DFT results

Task: estimate the DFT-r2SCAN result for a defect pair of a N substitutional on O and F at an interstitial site (N_O–F_i) in alpha-quartz silica (spin magnetic moments of 0 and 1 μB in charge states 0 and -1, respectively).
Answer: configuration-coordinate difference ΔQ between the q = 0 and q = -1 equilibrium geometries 13.11 amu^½ Å and maximum displacement of any atom between the q = 0 and q = -1 geometries 2.65 angstrom

Q: What does DFT-HSE06 give for substitutional zinc (Zn_Hf) near the interface in an amorphous HfO2-on-InGaZnO4 stack, both layers amorphous (0.5 Å from interface 2 in a-HfO2, coordinated by 8 O) (remark: one site in one model; a metastable level; includes a wider rearrangement of the stack; involves a charge at which the stack's own anions bond to each other; not converged with the cell's size; this method missed its lab check; includes rebonding)?
A: The configuration-coordinate difference ΔQ between the +2 and +1 charge states is 5.7 amu^½ Å.

Task: estimate the DD-r2SCAN result for Sc on Ga's site next to interstitial N in wurtzite GaN [P63mc] (net spin 2 μB at charge +1 and 1 μB at charge 0).
Answer: configuration-coordinate difference ΔQ between the q = +1 and q = 0 equilibrium geometries 2.72 amu^½ Å and maximum displacement of any atom between the q = +1 and q = 0 geometries 0.27 angstrom

Task: estimate the DFT-HSE06 result for interstitial O near the SiO2/4H-SiC interfaces on both polar faces (4.9 Å into 4H-SiC from interface 2, C face (000-1) of 4H-SiC against SiO2, bonded to 1 C + 2 Si at charge +2 and to 3 Si at charge -2) (remark: one site in one model; this method missed its lab check; includes rebonding).
Answer: configuration-coordinate difference ΔQ between the 0 and -2 charge states 7.6 amu^½ Å

Q: What does DFT-HSE06 give for oxygen interstitial close to the amorphous Al2O3/amorphous SiO2 interface (inside the amorphous Al2O3 film, 2.7 Å off interface 1, 0 state bonded to 1 aluminum and 1 silicon, -2 state bonded to 3 aluminum) (remark: one site in one model; a metastable level; the defect moves or rebonds away from this site; its depth differs with its charge; this method missed its lab check; includes rebonding)?
A: The configuration-coordinate difference ΔQ between the 0 and -1 charge states is 15.8 amu^½ Å.

Q: What does DFT-HSE06 give for a defect pair of a F substitutional on O and a Ga vacancy defect (F_O–v_Ga) in beta-gallium oxide (mean bond lengths 1.84 Å to the 4 O neighbours of the Ga site and 1.91 Å to the 3 Ga neighbours of the O site, net magnetization 3 μB at charge +1 and 2 μB at charge 0, metastable configuration of charge 0) (remark: the spin is unsure)?
A: The configuration-coordinate difference ΔQ between the q = +1 and q = 0 equilibrium geometries is 2.45 amu^½ Å and the maximum displacement of any atom between the q = +1 and q = 0 geometries is 0.14 angstrom.

Q: What does DD-r2SCAN give for a defect pair of a Zn substitutional on Al and H at an interstitial site (Zn_Al–H_i) in wurtzite aluminum nitride (spin magnetic moments of 1 and 0 μB in charge states -1 and -2, respectively) (remark: one charge is never the lowest (negative U); the pair isn't bound at some charges)?
A: The configuration-coordinate difference ΔQ between the q = -1 and q = -2 equilibrium geometries is 1.56 amu^½ Å and the maximum displacement of any atom between the q = -1 and q = -2 geometries is 0.30 angstrom.

Q: What does DFT-r2SCAN give for an As substitutional on Zn (As_Zn) in wurtzite zinc oxide [P63mc, #186] (spin magnetic moments of 1 and 0 μB in charge states +2 and +1, respectively) (remark: one charge is never the lowest (negative U))?
A: The configuration-coordinate difference ΔQ between the q = +2 and q = +1 equilibrium geometries is 6.65 amu^½ Å and the maximum displacement of any atom between the q = +2 and q = +1 geometries is 1.09 angstrom.

Q: What does DFT-r2SCAN give for W at an interstitial site (W_i) in alpha-alumina (spin magnetic moments of 0 and 1 μB in charge states 0 and -1, respectively) (remark: one charge is never the lowest (negative U))?
A: The configuration-coordinate difference ΔQ between the q = 0 and q = -1 equilibrium geometries is 7.64 amu^½ Å and the maximum displacement of any atom between the q = 0 and q = -1 geometries is 1.27 angstrom.

Task: estimate the DFT-HSE06 result for a defect pair of a P substitutional on Si and a Si vacancy defect (P_Si–v_Si) in zinc-blende Si0.5Ge0.5 [F-43m, #216] (atomically ordered alloy, net magnetization 2 μB/cell (q = -1), 1 μB/cell (q = -2)) (remark: the same atoms are lower as another defect; the spin is unsure).
Answer: configuration-coordinate difference ΔQ between the q = -1 and q = -2 equilibrium geometries 3.31 amu^½ Å and maximum displacement of any atom between the q = -1 and q = -2 geometries 0.19 angstrom

Task: estimate the DFT-r2SCAN result for a S substitutional on O (S_O) in ordered Hf0.5Zr0.5O2 [Pc, #7] (O site, 2 Hf + 1 Zr neighbours at a mean 2.11 Å, net moment 1 μB at charge +3 and 0 μB at charge +2, metastable form at charge +2) (remark: one charge is never the lowest (negative U)).
Answer: configuration-coordinate difference ΔQ between the q = +3 and q = +2 equilibrium geometries 3.06 amu^½ Å and maximum displacement of any atom between the q = +3 and q = +2 geometries 0.27 angstrom

Task: estimate the DFT-HSE06 result for an H interstitial near where Si3N4 meets the (1-100) face of GaN (z = 0.8 Å into a-Si3N4 (z = 0 at interface 2), nearest bonded atoms 1 N at q = +1, 1 Ga and 1 Si at q = -1) (remark: one site in one model; one charge is only metastable; this method missed its lab check; includes rebonding).
Answer: configuration-coordinate difference ΔQ between the +1 and -1 charge states 5.9 amu^½ Å

Task: estimate the DD-r2SCAN result for a defect pair of an Al substitutional on Si and a N vacancy defect (Al_Si–v_N) in β-silicon nitride [P63/m, #176] (N site with Si coordination number 3 and average bond distance 1.73 Å, supercell moment 0 μB for charge 0, 1 μB for charge -1).
Answer: configuration-coordinate difference ΔQ between the q = 0 and q = -1 equilibrium geometries 2.61 amu^½ Å and maximum displacement of any atom between the q = 0 and q = -1 geometries 0.34 angstrom

Task: estimate the DFT-HSE06 result for an In substitutional on Hf (In_Hf) in HfO2 (hafnium oxide) [Pca21, #29] (spin magnetic moments of 1 and 0 μB in charge states 0 and -1, respectively) (remark: the same atoms are lower as another defect).
Answer: configuration-coordinate difference ΔQ between the q = 0 and q = -1 equilibrium geometries 3.32 amu^½ Å and maximum displacement of any atom between the q = 0 and q = -1 geometries 0.24 angstrom

Task: estimate the DFT-r2SCAN result for an As substitutional on Ge (As_Ge) in argutite (germanium dioxide) (spin magnetic moments of 1 and 0 μB in charge states 0 and -1, respectively) (remark: one charge is never the lowest (negative U); one charge would lose its carrier to a band).
Answer: configuration-coordinate difference ΔQ between the q = 0 and q = -1 equilibrium geometries 1.33 amu^½ Å and maximum displacement of any atom between the q = 0 and q = -1 geometries 0.11 angstrom

Task: estimate the HISS result for a Fe substitutional on La (Fe_La) in hexagonal lanthanum oxide [P-3m1, #164] (spin magnetic moments of 7 and 6 μB in charge states +2 and +1, respectively).
Answer: configuration-coordinate difference ΔQ between the q = +2 and q = +1 equilibrium geometries 5.22 amu^½ Å and maximum displacement of any atom between the q = +2 and q = +1 geometries 0.59 angstrom

Q: What does DFT-HSE06 give for interstitial Cl near the interface of amorphous Al2O3 on amorphous InGaZnO4 (0.9 Å into the amorphous InGaZnO4 from interface 1, bonded to 1 Ga + 1 Zn at charge +1, bonded to 1 Ga + 1 Zn at charge -1) (remark: one site in one model; includes a wider rearrangement of the stack; involves a charge at which the stack's own anions bond to each other; the defect moves or rebonds away from this site; not converged with the cell's size; this method missed its lab check; includes rebonding)?
A: The configuration-coordinate difference ΔQ between the +1 and -1 charge states is 22.2 amu^½ Å.

Q: What does DFT-HSE06 give for a defect pair of a substitutional C atom and F at an interstitial site (C_Si–F_i) in diamond cubic silicon [Fd-3m, #227] (spin magnetic moments of 0 and 1 μB in charge states +1 and 0, respectively) (remark: one charge is never the lowest (negative U))?
A: The configuration-coordinate difference ΔQ between the q = +1 and q = 0 equilibrium geometries is 1.36 amu^½ Å and the maximum displacement of any atom between the q = +1 and q = 0 geometries is 0.18 angstrom.

Task: estimate the DD-r2SCAN result for a Mg substitutional on In (Mg_In) in bixbyite indium oxide (In site with O coordination number 6 and average bond distance 2.19 Å, supercell moment 2 μB for charge +1, 1 μB for charge 0) (remark: the same atoms are lower as another defect).
Answer: configuration-coordinate difference ΔQ between the q = +1 and q = 0 equilibrium geometries 5.08 amu^½ Å and maximum displacement of any atom between the q = +1 and q = 0 geometries 0.27 angstrom

Task: estimate the DFT-HSE06 result for interstitial C in C [Fd-3m] (net spin 0 μB at charge 0 and 1 μB at charge -1) (remark: the spin is unsure; may be a broken-symmetry spin state).
Answer: configuration-coordinate difference ΔQ between the q = 0 and q = -1 equilibrium geometries 0.45 amu^½ Å and maximum displacement of any atom between the q = 0 and q = -1 geometries 0.04 angstrom

Q: What does DFT-r2SCAN give for a vanadium substitutional on Y in bixbyite yttrium oxide (Y site with O coordination number 6 and average bond distance 2.28 Å, supercell moment 1 μB for charge +3, 0 μB for charge +2) (remark: one charge would lose its carrier to a band)?
A: The configuration-coordinate difference ΔQ between the q = +3 and q = +2 equilibrium geometries is 3.12 amu^½ Å and the maximum displacement of any atom between the q = +3 and q = +2 geometries is 0.39 angstrom.

Q: What does DFT-r2SCAN give for a Ni substitutional on B (Ni_B) in cubic boron nitride (spin magnetic moments of 2 and 1 μB in charge states -1 and -2, respectively)?
A: The configuration-coordinate difference ΔQ between the q = -1 and q = -2 equilibrium geometries is 0.71 amu^½ Å and the maximum displacement of any atom between the q = -1 and q = -2 geometries is 0.07 angstrom.

Task: estimate the DFT-r2SCAN result for Zn on Si's site in 3C-SiC [F-43m] (net spin 3 μB at charge +1 and 2 μB at charge 0).
Answer: configuration-coordinate difference ΔQ between the q = +1 and q = 0 equilibrium geometries 0.81 amu^½ Å and maximum displacement of any atom between the q = +1 and q = 0 geometries 0.07 angstrom

Task: estimate the DFT-r2SCAN result for a W vacancy defect (v_W) in 2H-tungsten diselenide (spin magnetic moments of 2 and 3 μB in charge states 0 and -1, respectively, metastable in charge state 0) (remark: the spin is unsure).
Answer: configuration-coordinate difference ΔQ between the q = 0 and q = -1 equilibrium geometries 3.23 amu^½ Å and maximum displacement of any atom between the q = 0 and q = -1 geometries 0.11 angstrom